Computed values

amorphous In-Ga oxide (In:Ga = 1:2), Ga atom (bonded to 4 O; 3.84 Å from the defect) at an O vacancy holding one H (charge +1; as H on metal; the missing O was bonded to 3 Ga; nearest metals Ga at 1.6 Å, Ga at 2.8 Å, Ga at 2.9 Å, In at 3.1 Å and Ga at 3.5 Å) / HSE06 on r2SCAN geometries (remark: such values missed their lab check; a learned potential made the glass) / quadrupole interaction constant C_Q of the ⁷¹Ga nucleus: 22.7 MHz
amorphous In-Ga-Zn oxide (In:Ga:Zn = 2:3:1), Ga atom (bonded to 4 O at 1.83 to 1.88 Å) (the 3rd highest in coupling of 5 such), defect-free, quenched sample 3 / HSE06 on r2SCAN geometries (remark: such values missed their lab check; a learned potential made the glass) / quadrupole interaction constant C_Q of the ⁷¹Ga nucleus: 14.6 MHz
gallium zinc oxide (amorphous, 1 Ga per 2 Zn), Ga atom (bonded to 4 O; 3.89 Å from the defect) at an O vacancy holding two H (charge 0; as two H on metals; the missing O was bonded to 1 Ga and 3 Zn; nearest metals Ga at 1.7 Å, Zn at 2.2 Å, Zn at 2.4 Å, Zn at 2.5 Å and Zn at 3.3 Å) / HSE06 on r2SCAN geometries (remark: such values missed their lab check; a learned potential made the glass; includes a lasting rearrangement of the glass) / quadrupole interaction constant C_Q of the ⁷¹Ga nucleus: 15.2 MHz
amorphous Ga-Zn oxide (Ga:Zn = 2:1), Ga atom (neighbours O at 1.81, 1.82 and 1.86 Å; H at 1.67 Å; nearest metal Ga at 3.12 Å; 1.67 Å from the defect) at an O vacancy holding two H (charge 0; as two H on metals; the missing O was bonded to 3 Ga; nearest metals Ga at 1.8 Å, Ga at 2.1 Å, Ga at 2.2 Å, Zn at 3.4 Å and Ga at 3.5 Å) / HSE06 on r2SCAN geometries (remark: such values missed their lab check; a learned potential made the glass) / quadrupole interaction constant C_Q of the ⁷¹Ga nucleus: 21.6 MHz / electric field gradient asymmetry parameter: 0.34
amorphous In-Ga oxide (In:Ga = 1:5), Ga atom (bonded to 5 O at 1.88 to 2.01 Å), defect-free, quenched sample 8 / HSE06 on r2SCAN geometries (remark: such values missed their lab check; a learned potential made the glass; the sign means little, as η is near 1) / quadrupole interaction constant C_Q of the ⁷¹Ga nucleus: 13.3 MHz
a-In–Ga–Zn–O with cation ratio In:Ga:Zn = 4:1:1, Ga atom (bonded to 4 O; 3.56 Å from the defect) at an O vacancy holding one H (charge +1; as H on metal; the missing O was bonded to 2 In, 1 Ga and 1 Zn; nearest metals Ga at 1.6 Å, Zn at 2.1 Å, In at 2.4 Å, In at 2.5 Å and Ga at 3.2 Å) / LAK on r2SCAN geometries (remark: such values missed their lab check; a learned potential made the glass) / quadrupole interaction constant C_Q of the ⁷¹Ga nucleus: 11.8 MHz
gallium zinc oxide (amorphous, 5 Ga per 1 Zn), Ga atom (bonded to 4 O at 1.82 to 1.89 Å) (the lower in coupling of 2 such), pristine structure from quench run 7 / HSE06 on r2SCAN geometries (remark: such values missed their lab check; a learned potential made the glass) / quadrupole interaction constant C_Q of the ⁷¹Ga nucleus: 8.2 MHz
amorphous In-Ga-Zn oxide (In:Ga:Zn = 1:3:2), Ga atom (with a share of the trapped electrons; neighbours O at 1.91, 1.91 and 1.98 Å; nearest metal In at 2.68 Å; 2.96 Å from the defect) at interstitial H (charge -1; as a hydroxyl; nearest metals Ga at 2.4 Å, Zn at 2.4 Å, In at 2.7 Å, Ga at 3.0 Å and Ga at 3.0 Å) / HSE06 on r2SCAN geometries (remark: such values missed their lab check; a learned potential made the glass; metals trap two of the electrons, and in HSE06 such forms are almost never as stable as charge +1; the sign means little, as η is near 1) / quadrupole interaction constant C_Q of the ⁷¹Ga nucleus: -20.9 MHz / electric field gradient asymmetry parameter: 0.97